Simulation summary

Formula  Symmetry  Functional  CBM effective mass [mₑ]
Mo4S3Te5  Cm  r2SCAN+rVV10  0.61